DFT results

According to r2SCAN+rVV10, C9H18F3O3STe2 (P-1) has a per-atom electron population of the occupied Te(5s) states of 1.8, an occupied Te 5s band center relative to the valence band maximum of -10.63 eV, a per-atom electron population of the occupied Te(5p) states of 3.5, an occupied Te 5p band center relative to the valence band maximum of -2.42 eV, a per-atom electron population of the occupied S(3p) states of 1.4 and an occupied S 3p band center relative to the valence band maximum of -7.00 eV. According to r2SCAN+rVV10, Na2PaSb2Se6 (C2/m) has a per-atom electron population of the occupied Pa(6d) states of 2.4, a per-atom electron population of the occupied Pa(5f) states of 1.8, an occupied Pa 5f band center relative to the valence band maximum of -0.98 eV, a per-atom electron population of the occupied Sb(5s) states of 1.9, an occupied Sb 5s band center relative to the valence band maximum of -8.94 eV and a per-atom electron population of the occupied Sb(5p) states of 2.3. According to DFT (r2SCAN), Rh5Pt12Ag (C2/m) has a per-atom electron population of the occupied Rh(4d) states of 8.2, a normalized first moment of the occupied Rh 4d projected density of states about E_F of -2.76 eV, a per-atom electron population of the occupied Pt(5d) states of 8.9, a normalized first moment of the occupied Pt 5d projected density of states about E_F of -3.45 eV, a per-atom electron population of the occupied Ag(4d) states of 9.8 and a normalized first moment of the occupied Ag 4d projected density of states about E_F of -4.62 eV. At the r2SCAN+rVV10 level, Y4Bi2PTe (P2/m) shows a per-atom electron population of the occupied Y(4d) states of 2.0, a per-atom electron population of the occupied Bi(6s) states of 1.6, a normalized first moment of the occupied Bi 6s projected density of states about E_F of -11.16 eV, a per-atom electron population of the occupied Bi(6p) states of 3.9, a normalized first moment of the occupied Bi 6p projected density of states about E_F of -2.57 eV and a per-atom electron population of the occupied P(3p) states of 4.1. At the DFT (r2SCAN) level, Pd9CuSb2 (P4/mmm) shows a per-atom electron population of the occupied Pd(4d) states of 9.4, a normalized first moment of the occupied Pd 4d projected density of states about E_F of -2.71 eV, a per-atom electron population of the occupied Cu(3d) states of 9.8, a normalized first moment of the occupied Cu 3d projected density of states about E_F of -1.90 eV, a per-atom electron population of the occupied Sb(5s) states of 1.6 and a normalized first moment of the occupied Sb 5s projected density of states about E_F of -9.83 eV. According to r2SCAN+rVV10, FeTc2O8 (C2/m) has a per-atom electron population of the occupied Fe(3d) states of 5.9, a normalized first moment of the occupied Fe 3d projected density of states about E_F of -4.41 eV, a per-atom electron population of the occupied Tc(4d) states of 4.3, a normalized first moment of the occupied Tc 4d projected density of states about E_F of -7.10 eV, a per-atom electron population of the occupied O(2p) states of 4.7 and a normalized first moment of the occupied O 2p projected density of states about E_F of -4.99 eV. At the DFT (r2SCAN) level, Cu3Ag (Cmmm) shows a per-atom electron population of the occupied Cu(3d) states of 9.8, a normalized first moment of the occupied Cu 3d projected density of states about E_F of -2.78 eV, a per-atom electron population of the occupied Ag(4d) states of 9.8 and a normalized first moment of the occupied Ag 4d projected density of states about E_F of -5.38 eV. According to DFT (r2SCAN), Lu4PdGa12 (Im-3m) has a per-atom electron population of the occupied Ga(4s) states of 1.0, a normalized first moment of the occupied Ga 4s projected density of states about E_F of -6.62 eV, a per-atom electron population of the occupied Ga(4p) states of 2.0 and a normalized first moment of the occupied Ga 4p projected density of states about E_F of -3.78 eV. According to DFT (r2SCAN), Sr3Pd6PtB2 (R-3m) has a per-atom electron population of the occupied Pd(4d) states of 9.3, a normalized first moment of the occupied Pd 4d projected density of states about E_F of -3.54 eV, a per-atom electron population of the occupied Pt(5d) states of 9.3, a normalized first moment of the occupied Pt 5d projected density of states about E_F of -2.64 eV, a per-atom electron population of the occupied B(2p) states of 2.4 and a normalized first moment of the occupied B 2p projected density of states about E_F of -4.43 eV. At the r2SCAN+rVV10 level, Au4InBi2Sb (I4/mmm) shows a per-atom electron population of the occupied Au(5d) states of 9.6, a normalized first moment of the occupied Au 5d projected density of states about E_F of -4.72 eV, a per-atom electron population of the occupied In(5s) states of 1.6, a normalized first moment of the occupied In 5s projected density of states about E_F of -5.04 eV, a per-atom electron population of the occupied In(5p) states of 1.9 and a normalized first moment of the occupied In 5p projected density of states about E_F of -3.64 eV. At the r2SCAN+U level, AgFeCr2O8 (P-3m1) shows a per-atom electron population of the occupied Ag(4d) states of 9.9, an occupied Ag 4d band center relative to the valence band maximum of -1.00 eV, a per-atom electron population of the occupied Fe(3d) states of 5.6, an occupied Fe 3d band center relative to the valence band maximum of -6.43 eV, a per-atom electron population of the occupied Cr(3d) states of 3.9 and an occupied Cr 3d band center relative to the valence band maximum of -4.40 eV. According to DFT (r2SCAN), SrY3Al8 (R3m) has a per-atom electron population of the occupied Y(4d) states of 2.2, a normalized first moment of the occupied Y 4d projected density of states about E_F of -1.82 eV, a per-atom electron population of the occupied Al(3p) states of 2.3 and a normalized first moment of the occupied Al 3p projected density of states about E_F of -2.95 eV. At the r2SCAN+rVV10 level, Cs2LiSrCl5 (Cmc21) shows a per-atom electron population of the occupied Cs(5p) states of 6.0, an occupied Cs 5p band center relative to the valence band maximum of -5.76 eV, a per-atom electron population of the occupied Cl(3p) states of 5.8 and an occupied Cl 3p band center relative to the valence band maximum of -0.96 eV. At the DFT (r2SCAN) level, BaNiCuSi (P-6m2) shows a per-atom electron population of the occupied Ba(5p) states of 6.0, a normalized first moment of the occupied Ba 5p projected density of states about E_F of -14.03 eV, a per-atom electron population of the occupied Ni(3d) states of 9.0, a normalized first moment of the occupied Ni 3d projected density of states about E_F of -1.79 eV, a per-atom electron population of the occupied Cu(3d) states of 9.7 and a normalized first moment of the occupied Cu 3d projected density of states about E_F of -3.52 eV. According to DFT (r2SCAN), CaScMgPt2 (I-4m2) has a per-atom electron population of the occupied Sc(3d) states of 1.9, a normalized first moment of the occupied Sc 3d projected density of states about E_F of -2.42 eV, a per-atom electron population of the occupied Pt(5d) states of 9.3 and a normalized first moment of the occupied Pt 5d projected density of states about E_F of -3.45 eV. At the r2SCAN+rVV10 level, Mo2TeS3 (P3m1) shows a per-atom electron population of the occupied Mo(4d) states of 5.2, an occupied Mo 4d band center relative to the valence band maximum of -3.53 eV, a per-atom electron population of the occupied Te(5s) states of 1.8, an occupied Te 5s band center relative to the valence band maximum of -11.74 eV, a per-atom electron population of the occupied Te(5p) states of 4.0 and an occupied Te 5p band center relative to the valence band maximum of -3.73 eV.